DFT results

YAl3N4 [C2/m] | SCAN | calculated smallest direct gap 2.678 eV
AlGaIn2Sb4 (11-20) [P3m1], 8.9 Å film | DFT (PBEsol) | calculated smallest direct gap 1.188 eV
Hg3SeTe2 (11-20) [P3m1], 9.1 Å film | hybrid DFT (HSE06) | calculated smallest direct gap 1.241 eV
GeZrO4 (0 1 0) [Cmmm], 10.0 Å film | DFT (PBE) | calculated smallest direct gap 0.646 eV